Simulation summary

- Ti2N2O in Cmc21, (010) surface, 9.0 Å film: PBEsol specific surface energy 1.42 J/m^2
- tetragonal Pb3S2Se in I4/mmm, tetragonal, (110) face, slab thickness = 6.1 Å: PBE average distance from each atom to its closest neighbor 2.758 angstrom, vertical distance between the film's topmost and bottommost nuclei 2.990 angstrom, minimum atomic pair distance r_min 2.706 angstrom
- tetragonal GeSiW in I4mm, tetragonal, (100) face, slab thickness = 8.1 Å: r2SCAN workfunction 4.96 eV
- rhombohedral Cu3SSe3Ta in R3m, rhombohedral: r2SCAN density 5.984 g/cm³, average distance from each atom to its closest neighbor 2.364 angstrom, a-axis length 7.889 angstrom, unit-cell parameter c 9.894 angstrom, Se–neighbour distance averaged over the 4 closest atoms 2.456 angstrom, S–neighbour distance averaged over the 4 closest atoms 2.320 angstrom
- RhAl3 in P-6m2, (11-20) surface, 4.4 Å film: PBEsol specific surface energy 1.60 J/m^2
- rhombohedral CuO2Zn in R3m, rhombohedral: BLYP density of electronic states g(E) within roughly 0.4 eV on either side of the Fermi level 0.637 states/eV per atom
- tetragonal Al2AsGaN2 in I-4m2, tetragonal, (100) face, slab thickness = 10.1 Å: LDA density of electronic states g(E) within roughly 0.2 eV on either side of the Fermi level 0.117 states/eV per atom
- hexagonal In2SeTe in P6_3mc, hexagonal, Sn_In center (next to 1 In and 3 Se), site fraction 1/16: r2SCAN+D3(BJ) a-axis length 4.193 angstrom, unit-cell parameter c 17.45 angstrom, average nearest-neighbor distance at the 4-coordinate dopant site 2.784 angstrom, per-atom volume change ΔV/V0 0.481 %
- trigonal AlGa2Sb3 in P3m1, trigonal, neutral V_Ga center (site 1 of 2), 24-atom supercell, elemental reference states: r2SCAN defect formation energy 2.36 eV
- rhombohedral GeSi13 in R3m, rhombohedral, neutral V_Si center (site 10 of 13), 42-atom supercell: r2SCAN (remark: doubtful) net spin magnetisation per cell 0.123 μB, maximum local spin moment 0.019 μB
- cubic Cu2Ni in Fm-3m, cubic, (111) face, slab thickness = 9.5 Å: WC calculated band gap 0.00 eV
- monoclinic GeO4Sn in P2_1/c, monoclinic: SevenNet-l3i5 (machine-learned potential) cell volume per atom 10.2 A^3/atom